Computed values

Hg at the In position (Hg_In) (site 4 of 4) in In2GaP2As (space group P3m1, No. 156) (on 1 of 12 sublattice sites) was studied in PBE+D3(BJ) (remark: doubtful), where its total magnetic moment per cell equals 0.000 Bohr magnetons and its largest atomic spin magnetic moment equals 0.000 Bohr magnetons.

Within DFT-LDA, a neutral F vacancy in rock-salt RbF (space group Fm-3m) (32-atom cell) is found to have a total magnetic moment per cell of 0.926 Bohr magnetons and a largest atomic spin magnetic moment of 0.015 Bohr magnetons.

Within PBE0, Zn substituting for Al (site 2 of 4) in Al4Se3S (space group P3m1) (1 in 16) (remark: doubtful) is found to have a total magnetic moment per cell of 0.500 Bohr magnetons and a largest atomic spin magnetic moment of 0.049 Bohr magnetons.

A neutral vacant N site (Va_N) (site 1 of 3) in Ga5AlN6 (space group P31m, No. 157) (36-atom supercell) was studied in DFT (PBEsol) (remark: doubtful: the moment doesn't fit the electron count, so bands are partly filled on this k-mesh), where its total magnetic moment per cell equals 0.554 Bohr magnetons and its largest atomic spin magnetic moment equals 0.047 Bohr magnetons.

A neutral vacant Ge site (Va_Ge) in GeSi2O6 (space group C2, No. 5) (36-atom supercell) was studied in SCAN, where its total magnetic moment per cell equals 4 Bohr magnetons and its largest atomic spin magnetic moment equals 0.774 Bohr magnetons.

Mn at the Cd position (Mn_Cd) (next to 3 S and 1 Se) in Cd2HgS2Se (space group P3m1, No. 156) (on 1 of 8 sublattice sites) was studied in r2SCAN meta-GGA, where its total magnetic moment per cell equals 5.001 Bohr magnetons and its largest atomic spin magnetic moment equals 4.393 Bohr magnetons.

Within DFT (PBE), a neutral native O interstitial (O_i) in CoZnO3 (space group R-3, No. 148) (40-atom supercell) is found to have a total magnetic moment per cell of 7.999 Bohr magnetons and a largest atomic spin magnetic moment of 0.717 Bohr magnetons.

Within PW91, Al substituting for Ge in a sheet of GeSe (12.5% Al) (remark: doubtful) is found to have a total magnetic moment per cell of 0.040 Bohr magnetons and a largest atomic spin magnetic moment of 0.015 Bohr magnetons.

Hf5AlN8 (space group Pm) (close pair) was studied in DFT (PBEsol) (remark: doubtful: the moment doesn't fit the electron count, so bands are partly filled on this k-mesh), where its total magnetic moment per cell equals 0.550 Bohr magnetons and its largest atomic spin magnetic moment equals 0.060 Bohr magnetons.

Sb at the S position (Sb_S) (next to 1 S and 1 Se) in SeS (space group P2, No. 3) (dopant: Sb, 8.33%) was studied in PBE+D3(BJ) (remark: doubtful), where its total magnetic moment per cell equals 0.315 Bohr magnetons and its largest atomic spin magnetic moment equals 0.072 Bohr magnetons.

Within vdW-DF2, Ag substituting for Cd in MgCdZn2O4 (space group Amm2) (25% Ag) is found to have a total magnetic moment per cell of 1 Bohr magnetons and a largest atomic spin magnetic moment of 0.302 Bohr magnetons.

Al substituting for Ge (4-fold site) in γ-Ge3N4 (space group Fd-3m) (1 in 12) was studied in DFT-LDA, where its total magnetic moment per cell equals 0.916 Bohr magnetons and its largest atomic spin magnetic moment equals 0.099 Bohr magnetons.

Within DFT (PBE), a neutral vacant Zr site (Va_Zr) in monoclinic ZrO2 (24-atom supercell) (remark: doubtful: the moment doesn't fit the electron count, so bands are partly filled on this k-mesh) is found to have a total magnetic moment per cell of 2.28 Bohr magnetons and a largest atomic spin magnetic moment of 0.701 Bohr magnetons.

A neutral vacant Zn site (Va_Zn) in ZnS (space group P42/mnm, No. 136) (32-atom supercell) was studied in DFT (PBEsol) (remark: doubtful), where its total magnetic moment per cell equals 0.400 Bohr magnetons and its largest atomic spin magnetic moment equals 0.036 Bohr magnetons.

Ni at the Co position (Ni_Co) in Ir3Co3Al2 (space group P-6m2, No. 187) (dopant: Ni, 16.7%) was studied in DFT (PBEsol) (remark: doubtful), where its total magnetic moment per cell equals 8.056 Bohr magnetons.

P at the S position (P_S) in WMoS2Te2 (space group P-6m2, No. 187) (on 1 of 8 sublattice sites) was studied in HSE03 (remark: doubtful), where its total magnetic moment per cell equals 0.500 Bohr magnetons and its largest atomic spin magnetic moment equals 0.051 Bohr magnetons.

Within PBE+D3(BJ), Sb at the Se position (Sb_Se) (site 3 of 3) in Hf2ZrS3Se3 (space group P3m1, No. 156) (on 1 of 12 sublattice sites) (remark: doubtful: the moment doesn't fit the electron count, so bands are partly filled on this k-mesh) is found to have a total magnetic moment per cell of 0.556 Bohr magnetons and a largest atomic spin magnetic moment of 0.115 Bohr magnetons.

Within PBE+D4, neutral interstitial H (H_i) in cubic InP (space group F-43m, No. 216) (32-atom supercell) (remark: doubtful) is found to have a total magnetic moment per cell of 0.164 Bohr magnetons and a largest atomic spin magnetic moment of 0.029 Bohr magnetons.

Mn at the Fe position (Mn_Fe) in FeOCl (space group P2/c, No. 13) (on 1 of 12 sublattice sites) was studied in r2SCAN meta-GGA, where its total magnetic moment per cell equals 1 Bohr magnetons and its largest atomic spin magnetic moment equals 3.956 Bohr magnetons.

Si at the B position (Si_B) (site 1 of 2) in GaB2As3 (space group P3m1, No. 156) (on 1 of 8 sublattice sites) was studied in r2SCAN meta-GGA (remark: doubtful), where its total magnetic moment per cell equals 0.432 Bohr magnetons and its largest atomic spin magnetic moment equals 0.024 Bohr magnetons.

Pb at the Ga position (Pb_Ga) (site 2 of 3) in InGa3O6 (space group Cm, No. 8) (dopant: Pb, 11.1%) was studied in DFT (PBE) (remark: doubtful), where its total magnetic moment per cell equals 0.416 Bohr magnetons and its largest atomic spin magnetic moment equals 0.088 Bohr magnetons.

Within r2SCAN+rVV10, a neutral vacant Y site (Va_Y) (site 1 of 2) in Sc4Y3N7 (space group C2/m, No. 12) (42-atom supercell) (remark: doubtful: the moment doesn't fit the electron count, so bands are partly filled on this k-mesh) is found to have a total magnetic moment per cell of 1.556 Bohr magnetons and a largest atomic spin magnetic moment of 0.299 Bohr magnetons.

C at the N position (C_N) in AlN (space group F-43m, No. 216) (on 1 of 27 sublattice sites) was studied in DFT (PBE), where its total magnetic moment per cell equals 1 Bohr magnetons and its largest atomic spin magnetic moment equals 0.331 Bohr magnetons.

Within DFT (PBE), Ag substituting for Hg in Cd2HgZnS4 (space group P3m1) (1 in 4) (remark: doubtful: the moment doesn't fit the electron count, so bands are partly filled on this k-mesh) is found to have a total magnetic moment per cell of 0.556 Bohr magnetons and a largest atomic spin magnetic moment of 0.111 Bohr magnetons.

Within DFT (PBEsol), N at the O position (N_O) in Li2PdO2 (space group Immm, No. 71) (dopant: N, 4.17%) is found to have a total magnetic moment per cell of 1 Bohr magnetons and a largest atomic spin magnetic moment of 0.465 Bohr magnetons.

Within DFT (PBE), a neutral native P interstitial (P_i) in Al3GaP4 (space group P-43m, No. 215) (32-atom supercell) is found to have a total magnetic moment per cell of 0.926 Bohr magnetons and a largest atomic spin magnetic moment of 0.133 Bohr magnetons.

As at the S position (As_S) (next to 1 Be and 3 Zn) in Mg2BeZn2S5 (space group R3m, No. 160) (on 1 of 20 sublattice sites) was studied in r2SCAN meta-GGA (remark: doubtful: the moment doesn't fit the electron count, so bands are partly filled on this k-mesh), where its total magnetic moment per cell equals 0.778 Bohr magnetons and its largest atomic spin magnetic moment equals 0.148 Bohr magnetons.

Within DFT (PBEsol), N at the O position (N_O) (site 1 of 2) in Li4ZrO4 (space group Cmcm, No. 63) (dopant: N, 12.5%) is found to have a total magnetic moment per cell of 1 Bohr magnetons and a largest atomic spin magnetic moment of 0.525 Bohr magnetons.

Within r2SCAN meta-GGA, a neutral vacant N site (Va_N) (next to 3 Ge) in Ge3Si3N8 (space group P-6, No. 174) (28-atom supercell) is found to have a total magnetic moment per cell of 1 Bohr magnetons and a largest atomic spin magnetic moment of 0.142 Bohr magnetons.

Au at the Zn position (Au_Zn) (site 2 of 2) in Zn2InAl3O8 (space group Cm, No. 8) (on 1 of 4 sublattice sites) was studied in PBE+D3(BJ), where its total magnetic moment per cell equals 1 Bohr magnetons and its largest atomic spin magnetic moment equals 0.391 Bohr magnetons.

Within DFT (PBEsol), P substituting for O (site 1 of 2) in HfZrSi2O8 (space group I-4) (1 in 16) is found to have a total magnetic moment per cell of 1 Bohr magnetons and a largest atomic spin magnetic moment of 0.291 Bohr magnetons.

Within DFT-LDA, P at the S position (P_S) in HfSSe (space group P-3m1, No. 164) (dopant: P, 12.5%) (remark: doubtful) is found to have a total magnetic moment per cell of 0.000 Bohr magnetons and a largest atomic spin magnetic moment of 0.000 Bohr magnetons.